Computed values

When Eu1 O6 Rb3 Sb2 (P-3m1) is calculated with DFT (r2SCAN), the CBM effective mass is 6.60 m0.